First-principles data

| compound | space group | case | method | remark | result | experiment |
|---|---|---|---|---|---|---|
| VIr3 | P63/mmc | - | DFT-PBEsol | - | phonon-limited in-plane resistivity ρ_ab at 300 K 13.48 μΩ-cm; e-ph resistivity at 300 K (I ∥ c) 9.013 μΩ-cm; electron-phonon coupling strength λ 0.239; electron MFP at 300 K 13.13 nm | - |
| CaMgZn2Al2 | P-3m1 | on the lattice of BaMgZn2Al2 | DFT-r2SCAN | - | phonon-limited in-plane resistivity ρ_ab at 300 K 23.31 μΩ-cm; e-ph resistivity at 300 K (I ∥ c) 38.35 μΩ-cm; electron-phonon coupling strength λ 0.727; electron MFP at 300 K 5.699 nm | - |
| NbPt6Ga | P4/mmm | - | DFT-PBEsol | doubtful | phonon-limited in-plane resistivity ρ_ab at 300 K 43.17 μΩ-cm; e-ph resistivity at 300 K (I ∥ c) 40.99 μΩ-cm; electron-phonon coupling strength λ 0.137; electron MFP at 300 K 11.45 nm | - |
| LaCuNiGe2 | I-4m2 | on the lattice of LaCuAuGe2 | DFT-PBEsol | - | phonon-limited in-plane resistivity ρ_ab at 300 K 31.09 μΩ-cm; e-ph resistivity at 300 K (I ∥ c) 17.80 μΩ-cm; electron-phonon coupling strength λ 0.440; electron MFP at 300 K 5.966 nm | - |
| Sc2CdSi2 | P4/mbm | - | DFT-r2SCAN | - | phonon-limited in-plane resistivity ρ_ab at 300 K 28.11 μΩ-cm; e-ph resistivity at 300 K (I ∥ c) 27.54 μΩ-cm; electron-phonon coupling strength λ 0.227; electron MFP at 300 K 9.882 nm | - |
| Pd3Ge | I4/mcm | - | DFT-PBEsol | doubtful | phonon-limited in-plane resistivity ρ_ab at 300 K 24.01 μΩ-cm; e-ph resistivity at 300 K (I ∥ c) 33.76 μΩ-cm; electron-phonon coupling strength λ 0.115; electron MFP at 300 K 22.55 nm | - |
| BaAuSiGe2 | I4mm | - | DFT-r2SCAN | - | phonon-limited in-plane resistivity ρ_ab at 300 K 14.99 μΩ-cm; e-ph resistivity at 300 K (I ∥ c) 69.33 μΩ-cm; electron-phonon coupling strength λ 0.425; electron MFP at 300 K 9.825 nm | - |
| Au5Cu3 | P4/mmm | - | DFT-r2SCAN | - | phonon-limited in-plane resistivity ρ_ab at 300 K 3.350 μΩ-cm; e-ph resistivity at 300 K (I ∥ c) 4.258 μΩ-cm; electron-phonon coupling strength λ 0.219; electron MFP at 300 K 25.80 nm | - |
| dinickel silicide | P-62m | - | DFT-r2SCAN | - | phonon-limited in-plane resistivity ρ_ab at 300 K 15.85 μΩ-cm; e-ph resistivity at 300 K (I ∥ c) 10.14 μΩ-cm; electron-phonon coupling strength λ 0.207; electron MFP at 300 K 12.55 nm | Ni2Si (orthorhombic, Pnma): resistivity 25 μΩ cm (approximate) |
| BaAgGe | P-6m2 | - | DFT-r2SCAN | doubtful: two programs disagree under PBEsol | phonon-limited in-plane resistivity ρ_ab at 300 K 38.86 μΩ-cm; e-ph resistivity at 300 K (I ∥ c) 292.9 μΩ-cm; electron-phonon coupling strength λ 0.699 | - |
| WNi6In | P4/mmm | - | DFT-r2SCAN | - | phonon-limited in-plane resistivity ρ_ab at 300 K 44.53 μΩ-cm; e-ph resistivity at 300 K (I ∥ c) 62.00 μΩ-cm; electron-phonon coupling strength λ 0.290; electron MFP at 300 K 4.191 nm | - |
| MoRu2Ni | P-6m2 | at 6 GPa | DFT-PBEsol | - | phonon-limited in-plane resistivity ρ_ab at 300 K 20.51 μΩ-cm; e-ph resistivity at 300 K (I ∥ c) 26.70 μΩ-cm; electron-phonon coupling strength λ 0.699; electron MFP at 300 K 2.921 nm | - |
| VMo5Ge2 | P-4m2 | on the lattice of TiMo5Ge2 | DFT-r2SCAN | - | phonon-limited in-plane resistivity ρ_ab at 300 K 23.53 μΩ-cm; e-ph resistivity at 300 K (I ∥ c) 24.64 μΩ-cm; electron-phonon coupling strength λ 0.558; electron MFP at 300 K 4.774 nm | - |
| infinite-layer CaCuO2 | - | - | DFT-PBEsol | - | phonon-limited in-plane resistivity ρ_ab at 300 K 4.263 μΩ-cm; e-ph resistivity at 300 K (I ∥ c) 240.2 μΩ-cm; electron-phonon coupling strength λ 0.114; electron MFP at 300 K 31.40 nm | - |
| LaPdZn2Si | I4mm | - | DFT-r2SCAN | - | phonon-limited in-plane resistivity ρ_ab at 300 K 17.14 μΩ-cm; e-ph resistivity at 300 K (I ∥ c) 19.38 μΩ-cm; electron-phonon coupling strength λ 0.397; electron MFP at 300 K 7.769 nm | - |
| Y3AuNiCuAl3 | P-6 | - | DFT-r2SCAN | - | phonon-limited in-plane resistivity ρ_ab at 300 K 39.54 μΩ-cm; e-ph resistivity at 300 K (I ∥ c) 27.09 μΩ-cm; electron-phonon coupling strength λ 0.424; electron MFP at 300 K 4.783 nm | - |
| Zr2PdN | R3m | - | DFT-r2SCAN | - | phonon-limited in-plane resistivity ρ_ab at 300 K 50.88 μΩ-cm; e-ph resistivity at 300 K (I ∥ c) 202.3 μΩ-cm; electron-phonon coupling strength λ 0.624; electron MFP at 300 K 2.537 nm | - |
| Y2LaInO | P4/mmm | on the lattice of Y2ScInO | DFT-r2SCAN | - | phonon-limited in-plane resistivity ρ_ab at 300 K 27.76 μΩ-cm; electron-phonon coupling strength λ 0.438; electron MFP at 300 K 5.590 nm | - |
| NbZn2Ag | P4/mmm | - | DFT-r2SCAN | - | phonon-limited in-plane resistivity ρ_ab at 300 K 10.89 μΩ-cm; e-ph resistivity at 300 K (I ∥ c) 20.01 μΩ-cm; electron-phonon coupling strength λ 0.321; electron MFP at 300 K 10.09 nm | - |
| BaPd2P2 | P4/mmm | - | DFT-r2SCAN | - | phonon-limited in-plane resistivity ρ_ab at 300 K 14.25 μΩ-cm; e-ph resistivity at 300 K (I ∥ c) 39.31 μΩ-cm; electron-phonon coupling strength λ 0.341; electron MFP at 300 K 12.60 nm | - |
| HfMoSi | P-62m | on the lattice of TaMoSi | DFT-r2SCAN | - | phonon-limited in-plane resistivity ρ_ab at 300 K 130.4 μΩ-cm; e-ph resistivity at 300 K (I ∥ c) 42.17 μΩ-cm; electron-phonon coupling strength λ 0.716; electron MFP at 300 K 2.070 nm | - |
| Ga2NAs | P3m1 | -1% biaxial strain in the (0001) plane | DFT-r2SCAN | - | phonon-limited in-plane resistivity ρ_ab at 300 K 34.45 μΩ-cm; e-ph resistivity at 300 K (I ∥ c) 53.80 μΩ-cm; electron-phonon coupling strength λ 0.245; electron MFP at 300 K 15.62 nm | - |
| NiNbP2 | P63/mmc | - | DFT-r2SCAN | - | phonon-limited in-plane resistivity ρ_ab at 300 K 24.16 μΩ-cm; e-ph resistivity at 300 K (I ∥ c) 10.04 μΩ-cm; electron-phonon coupling strength λ 0.319; electron MFP at 300 K 9.209 nm | - |
| Mg2Y3Sn | P-3m1 | - | DFT-r2SCAN | - | phonon-limited in-plane resistivity ρ_ab at 300 K 58.28 μΩ-cm; e-ph resistivity at 300 K (I ∥ c) 31.33 μΩ-cm; electron-phonon coupling strength λ 0.231; electron MFP at 300 K 6.858 nm | - |
| Ta2HfB6 | P6/mmm | - | DFT-r2SCAN | doubtful | phonon-limited in-plane resistivity ρ_ab at 300 K 8.849 μΩ-cm; e-ph resistivity at 300 K (I ∥ c) 8.663 μΩ-cm; electron-phonon coupling strength λ 0.561; electron MFP at 300 K 9.822 nm | - |
| ScCuSi | P-62m | - | DFT-r2SCAN | doubtful | phonon-limited in-plane resistivity ρ_ab at 300 K 42.84 μΩ-cm; e-ph resistivity at 300 K (I ∥ c) 17.77 μΩ-cm; electron-phonon coupling strength λ 0.120; electron MFP at 300 K 15.78 nm | - |
| NiPd4Al5 | P4/mmm | - | DFT-r2SCAN | - | phonon-limited in-plane resistivity ρ_ab at 300 K 7.418 μΩ-cm; e-ph resistivity at 300 K (I ∥ c) 9.323 μΩ-cm; electron-phonon coupling strength λ 0.406; electron MFP at 300 K 14.22 nm | - |
| Sc2MoB6 | P6/mmm | - | DFT-r2SCAN | - | phonon-limited in-plane resistivity ρ_ab at 300 K 13.28 μΩ-cm; e-ph resistivity at 300 K (I ∥ c) 16.40 μΩ-cm; electron-phonon coupling strength λ 0.239; electron MFP at 300 K 22.45 nm | - |
| LuY4 | I4/m | - | DFT-r2SCAN | - | phonon-limited in-plane resistivity ρ_ab at 300 K 79.38 μΩ-cm; e-ph resistivity at 300 K (I ∥ c) 64.12 μΩ-cm; electron-phonon coupling strength λ 0.778; electron MFP at 300 K 1.791 nm | - |
| Sc3Pd2Zn3Si | P-62m | - | DFT-r2SCAN | - | phonon-limited in-plane resistivity ρ_ab at 300 K 43.43 μΩ-cm; e-ph resistivity at 300 K (I ∥ c) 14.81 μΩ-cm; electron-phonon coupling strength λ 0.462; electron MFP at 300 K 6.098 nm | - |
| Pd3S2 | R32 | - | DFT-r2SCAN | - | phonon-limited in-plane resistivity ρ_ab at 300 K 34.46 μΩ-cm; e-ph resistivity at 300 K (I ∥ c) 32.16 μΩ-cm; electron-phonon coupling strength λ 0.301; electron MFP at 300 K 7.077 nm | - |
| Hf4RuAlC2 | P-6m2 | - | DFT-r2SCAN | - | phonon-limited in-plane resistivity ρ_ab at 300 K 58.17 μΩ-cm; e-ph resistivity at 300 K (I ∥ c) 97.78 μΩ-cm; electron-phonon coupling strength λ 0.661; electron MFP at 300 K 3.092 nm | - |